harmonic transition-state theory on rev-vdW-DF2 run on SiHCl3(ads) → SiHCl2(ads) + Cl(ads) on the Co(0001) surface (remark: this method missed its lab check on barriers; it probably has a faster way to split; the saddle is mainly another motion than the bond's breaking; a reactant or product has no intact minimum; further bonds break past the saddle) finished: log10 of the forward rate constant in s⁻¹ (200 °C) = 8.6, log10 of the forward rate constant in s⁻¹ (300 °C) = 9.3, log10 of the forward rate constant in s⁻¹ (400 °C) = 9.8, log10 of the reaction probability per collision from the gas (300 °C) = -3.3
PBEsol on rescaled r²SCAN geometries run on aluminium (Fm-3m), Cu_Al + N_i defect complex, pair at 2.00 Å in a cell of 108 lattice sites, no bridging host atoms, 3 Al in the first shell of N (remark: not checked against measurements; takes r2SCAN's k-mesh correction, which is too large for this functional) finished: binding energy (positive if they attract) = -0.483 eV
r²SCAN+rVV10 run on monoclinic (P21/c) HfO2 with Ce on 6.25% of the cation sites, stress-free, one quasi-random Hf30Ce2O64 cell finished: mean static permittivity (at fixed strain) = 18.2, lowest principal static permittivity (at fixed strain) = 15.2, middle principal static permittivity (at fixed strain) = 18.9, highest principal static permittivity (at fixed strain) = 20.6
LAK on r²SCAN geometries run on InGaZnO4 (amorphous), In atom (bonded to 6 O; 2.40 Å from the defect) at an O vacancy (charge +2; the missing O was bonded to 3 In and 1 Ga; nearest metals In at 2.2 Å, Ga at 2.2 Å, In at 2.4 Å, In at 2.9 Å and Zn at 3.5 Å) (remark: such values missed their lab check, which had only other elements; a learned potential made the glass) finished: quadrupole coupling C_Q of ¹¹⁵In = -137 MHz
binary-encounter-Bethe (BEB) theory on Hartree-Fock orbitals with an ωB97M-V threshold run on gaseous Si(NMe2)2(NEtMe), name: bis(dimethylamido)(ethylmethylamido)silicon (remark: not checked against measurements) finished: total electron-impact ionization cross section at 8 eV = 0.411 Å², total electron-impact ionization cross section at 10 eV = 0.943 Å², total electron-impact ionization cross section at 12 eV = 1.97 Å², total electron-impact ionization cross section at 15 eV = 4.09 Å², total electron-impact ionization cross section at 20 eV = 9.98 Å², total electron-impact ionization cross section at 30 eV = 19.2 Å²
one-shot HSE06 on r²SCAN+rVV10 orbitals and geometries run on Pca2_1 HfO2 (001) slab in vacuum (12 cation layers), P along c, adsorption of 1 OH⁻ on the P+ surface and 1 H⁺ on the P− surface per 26 Å² (remark: not checked against measurements; sensitive to the arrangement of H; the k-mesh can miss a band edge) finished: electron affinity (from the bulk band edge, polarization's positive face) = 1.63 eV, electron affinity (from the bulk band edge, polarization's negative face) = 0.98 eV
r2SCAN meta-GGA run on amorphous Ga-Zn oxide (Ga:Zn = 5:1), O atom (bonded to 2 Ga and 1 Zn; 2.37 Å from the defect) at an O vacancy holding one H (charge -1; as H on metal; the missing O was bonded to 3 Ga; nearest metals Ga at 1.3 Å, Ga at 2.0 Å, Ga at 2.4 Å, Ga at 3.0 Å and Ga at 3.5 Å) (remark: not checked against measurements; a learned potential made the glass; metals trap two of the electrons, and in HSE06 such forms are almost never as stable as charge +1; without the cell's charged background, about 0.2 eV higher per unit of positive charge; with the core hole its sign may differ) finished: initial-state O 1s binding-energy shift (relative to its element's mean in the defect-free film) = -0.55 eV, initial-state O 1s binding-energy shift (relative to the same atom without the defect) = -0.35 eV
harmonic transition-state theory on optB88-vdW//rev-vdW-DF2 run on dissociation of adsorbed SiClF3 into adsorbed SiClF2 and F on the Ni/Si-terminated NiSi(111) surface (remark: the same calculation in rev-vdW-DF2 missed its lab check on barriers; the saddle is mainly another motion than the bond's breaking) finished: log10 of the forward rate constant in s⁻¹ (200 °C) = 5.0, log10 of the forward rate constant in s⁻¹ (300 °C) = 6.2, log10 of the forward rate constant in s⁻¹ (400 °C) = 7.1, log10 of the backward rate constant in s⁻¹ (300 °C, per site at unit coverages) = -3.2, log10 of the reaction probability per collision from the gas (300 °C) = -6.5
ωB97X-D3(BJ) run on gaseous NCl2Br⁻, doublet, much stretched, anion of: bromodichloroamine finished: Hirshfeld charge on the N atom = -0.14 e, Hirshfeld charge on each Cl atom = -0.09 e, Hirshfeld charge on the Br atom = -0.69 e, Hirshfeld spin population on the N atom = 0.60, Hirshfeld spin population on each Cl atom = 0.08, Hirshfeld spin population on the Br atom = 0.25
r²SCAN with semicore states run on amorphous In-Ga-Zn oxide (In:Ga:Zn = 5:1:6), O atom (bonded to 2 In and 2 Zn at 1.91 to 2.30 Å), defect-free, quenched sample 2 (remark: such values missed their lab check; a learned potential made the glass) finished: quadrupole coupling C_Q of ¹⁷O = 3.14 MHz
scalar-relativistic r²SCAN run on Mg–Sr pair (neutral atoms, isolated), sign convention: + for a positive Sr end, state: lowest found finished: dipole moment (1.8 Å apart) = 5.72 D, dipole moment (2 Å apart) = 6.13 D, dipole moment (2.2 Å apart) = 6.53 D, dipole moment (2.4 Å apart) = 1.81 D, dipole moment (2.6 Å apart) = 2.15 D, dipole moment (2.8 Å apart) = 2.53 D
DFT (PBEsol) run on a (111) superlattice of perovskite SrTiO3 and LaScO3, 1 and 1 cation planes in turn, stress-free, space group Pc, pseudocubic axes a ≤ b ≤ c (remark: not checked against measurements; the cell is polar, so this may be a frozen ferroelectric's response; omits the quantum motion that keeps real SrTiO3 non-polar) finished: ionic polarization from formal charges = 2.9 μC/cm²
B3LYP-D4/C-PCM run on HF attack on SiHF2-H with Si–H cleavage in water, 3 additional explicit water molecules, 1 M etchant, associative mechanism (remark: this method missed its lab check) finished: Gibbs energy rise at 25 °C (between the two points that set ωB97M-V's barrier) = 69.4 kJ/mol
HSE06 hybrid DFT run on Ge DB (Si3≡Ge•) near the relaxed-Si0.75Ge0.25(001)/SiO2 interface, 0.6 Å deep in Si0.75Ge0.25, measured from interface 2 (remark: one site in one model; this method failed its lab check on Si and SiC) finished: transition level above valence band of Si0.75Ge0.25 (0/-1) = 0.70 eV, transition level below conduction band of Si0.75Ge0.25 (0/-1) = 0.30 eV, transition level above valence band of amorphous SiO2 (0/-1) = 4.74 eV, transition level below conduction band of amorphous SiO2 (0/-1) = 2.73 eV
transition-state theory on r²SCAN+rVV10 run on O-bound Ru(CO)3(TMM·H) complex from the reaction of Ru(TMM)(CO)3 (TMM = trimethylenemethane) with surface O-H on amorphous Ta2O5 having 4.7 OH per nm², reaction Ru(CO)3(tmm·H)* + H2 → RuH(CO)3* + tmm·H2, cell footprint 1.27 nm², gas pressure set to 10 Pa (remark: not checked against measurements; one patch of a glass that a learned potential made; the slab has a lower form; with estimated vibrations) finished: log10 of the prefactor of the reaction from the adsorbed state in s⁻¹ (250 °C) = 10.3, log10 of the rate constant of the reaction from the adsorbed state in s⁻¹ (250 °C) = -2.4
scalar-relativistic CCSD(T) run on C–Os pair (neutral atoms, isolated), lowest-lying state found, classical elastic scattering, repulsive part of the interaction, vs. relative kinetic energy (remark: not checked against measurements) finished: momentum-transfer cross section (at 100 eV) = 2.55 Å²
r2SCAN meta-GGA run on an As dangling bond (backed by three Ga) near the interface of HfO2 on GaAs(110), 1.2 Å into the GaAs from interface 2, the lower (110) face of GaAs against HfO2, total charge 0, reaction: As• + H2 → As-H + H (remark: one path at one site in one model; the released atom ends up bonded, not free; only H's modes are counted; not checked against measurements) finished: zero-point correction to the forward barrier (with hydrogen) = -0.101 eV, zero-point correction to the forward barrier (with deuterium) = -0.072 eV, zero-point correction to the reverse barrier (with hydrogen) = -0.121 eV, zero-point correction to the reverse barrier (with deuterium) = -0.086 eV, zero-point correction to the reaction energy (with hydrogen) = 0.020 eV, zero-point correction to the reaction energy (with deuterium) = 0.014 eV
HISS run on corundum (aluminium oxide), Se-on-O substitution, total spin moment of 0 μB in the +4 charge state and 1 μB in the +3 charge state (remark: it has rearranged away from the named sites; one charge is never the lowest (negative U); an unsure charge correction; from an extrapolated curve; such barriers missed their lab check, and real ones can be far lower) finished: classical capture barrier from the configuration-coordinate curves (electron capture at charge +4) = 2.19 eV
scalar-relativistic r²SCAN run on P–Nb pair (neutral atoms, isolated), lowest state found, E(AB) − E(A) − E(B) (remark: not checked against measurements) finished: interaction energy (0.5 Å apart) = 1173.1 eV, interaction energy (0.6 Å apart) = 665.6 eV, interaction energy (0.7 Å apart) = 410.7 eV, interaction energy (0.8 Å apart) = 265.0 eV, interaction energy (0.9 Å apart) = 172.0 eV, interaction energy (1 Å apart) = 110.5 eV
ωB97X-D3(BJ) run on gaseous PH2(CF3)⁻, doublet, anion of: (trifluoromethyl)phosphine (remark: the ion is at best metastable) finished: zero-point energy = 0.740 eV, lowest harmonic wavenumber = 61 cm-1, highest harmonic wavenumber = 2414 cm-1
HSE06 on r²SCAN geometries run on amorphous oxide with a metal composition of In:Ga:Zn = 2:1:1, Zn atom (neighbours O at 1.87, 1.93 and 2.04 Å; nearest metal Zn at 2.68 Å; 1.93 Å from the defect) at an O vacancy (charge +1; the missing O was bonded to 2 In and 2 Zn; nearest metals Zn at 1.8 Å, Zn at 1.9 Å, In at 2.0 Å, In at 2.4 Å and Ga at 3.7 Å) (remark: a learned potential made the glass; it may ionize in a larger cell; this form is never the stable one in HSE06) finished: net s spin on the atom (in its PAW sphere) = 0.026 electrons, net p spin on the atom (in its PAW sphere) = 0.022 electrons, net d spin on the atom (in its PAW sphere) = 0.010 electrons
r²SCAN+rVV10 run on a-SiO2 with an OH site density of 4.1 sites/nm², reaction O-H* + Ru(tmm)(CO)3 → O-Ru(CO)3(tmm·H)* (Ru(tmm)(CO)3 = tricarbonyl(trimethylenemethane)ruthenium) at a full inhibitor layer of benzotriazole (bound by benzotriazole + OH* → C6H4N3* + H2O; 2.1 per nm²), in-plane cell area 1.45 nm² (remark: not checked against measurements; one patch of a glass that a learned potential made; the slab has a lower form) finished: transition-state energy (relative to the separated reactants) = 0.70 eV, activation barrier (from the adsorbed state) = 1.48 eV, shift of the transition-state energy by the inhibitor (inhibited less uninhibited surface, each at its best site) = 0.53 eV, reaction energy (from the separated reactants to the adsorbed products) = -0.73 eV
HSE06+rVV10 on r²SCAN+rVV10 geometries run on single Pb atom on free-standing graphene with a six-atom vacancy (one ring removed) whose 6 edge atoms are each terminated by one H (remark: the same calculation in r2SCAN+rVV10 missed its lab check) finished: binding energy (at its deepest site, against the free atom, positive if bound) = 1.09 eV, energy relative to the free atom (at the transition state for passing through) = 1.00 eV, energy relative to an adatom on the pristine sheet (at its deepest site) = -0.64 eV, energy relative to an adatom on the pristine sheet (at the transition state for passing through) = 1.46 eV
r2SCAN meta-GGA run on cubic diamond (carbon), Li substitutional, neutral defect with 3 unpaired electrons finished: distance from Li to C (the nearest C) = 1.73 Å, distance from Li to C (the 2nd to 4th nearest C) = 1.78 Å
r2SCAN meta-GGA run on PdAl (P213), Pd-Al divacancy (remark: this method missed its lab check on diffusion in compounds) finished: effective formation energy (stoichiometric crystal at 300 °C) = 3.22 eV
PBEsol on r²SCAN geometries run on gallium(III) arsenide (F-43m), antiphase domain boundary on (110), laterally shifted from the ideal geometry, p = 2×10²⁰ cm⁻³ (remark: not checked against measurements) finished: fault energy = 402 mJ/m²
PBE0-D3(BJ) run on gaseous Ti(MeCp)(NEtMe)3 finished: shortest Ti-C distance (centre to ligand) = 2.385 Å, longest Ti-C distance (centre to ligand) = 2.438 Å, shortest Ti-N distance (centre to ligand) = 1.914 Å, longest Ti-N distance (centre to ligand) = 1.935 Å, intrinsic atomic orbital charge on the central Ti = 1.29 e, Bader charge on the central Ti = 2.04 e
optB88-vdW//rev-vdW-DF2 run on BCl* → B* + Cl* on Ru(0001) (remark: the same calculation in rev-vdW-DF2 missed its lab check) finished: activation barrier from the adsorbed reactant = 0.67 eV
r²SCAN ΔSCF on r²SCAN+rVV10 geometries run on bare MgO(100) surface, surface Mg atom (bonded to 5 O, and to C of the adsorbate; level with the adsorbate-free surface's top heavy atom) beside intact adsorbed AlMe3, at a coverage of 0.71/nm² (remark: its lab check passed, but had no case like this) finished: core-level Mg 2p3/2 binding-energy shift (relative to the substrate's own line) = 0.68 eV, initial-state part of the Mg 2p3/2 shift (relative to the substrate's own line) = 0.53 eV, final-state (screening) part of the Mg 2p3/2 shift (relative to the substrate's own line) = 0.15 eV
r²SCAN+rVV10 run on 2×1-reconstructed (100) face of silicon with one hydrogen atom chemisorbed on every dimer atom, band of the Si-H stretch of SiH bonded to three Si (one mode per cell) at the reacting site before the step Si-H* + Hf(NEtMe)4 → Si-NEtMe* + HfH(NEtMe)3, 1.2 nm² per periodic cell finished: mean length of the stretching bonds = 1.493 Å, Cartesian force constant between the bond's two atoms (along the bond) = 16.1 eV/Å²
r²SCAN+rVV10 run on bare RuAl(110) surface, surface Ru atom (bonded to 6 Al and 4 Ru, and to Zn of the adsorbate; level with the adsorbate-free surface's top heavy atom; one of 2 alike) beside reacted ZnEt2 (split into C2H5Zn (on Ru) and C2H5 (on Ru)), at a coverage of 1.00/nm² (remark: other products may be lower) finished: shortest bond length Ru-Al = 2.55 Å, longest bond length Ru-Al = 2.60 Å, shortest bond length Ru-Ru = 2.91 Å, longest bond length Ru-Ru = 3.11 Å, bond length Ru-Zn (to the adsorbate) = 2.56 Å
rev-vdW-DF2 run on elementary step SiFI3* → SiFI2* + I* on the Si-terminated (011) surface of MnP-type RhSi (axes b < a < c) (remark: this method missed its lab check; no saddle, as the path falls straight to the products; the top lies below the separated reactants or products) finished: energy of the proposed path's top above the adsorbed reactant = -0.07 eV, energy of the proposed path's top relative to the gas-phase reactant = -0.95 eV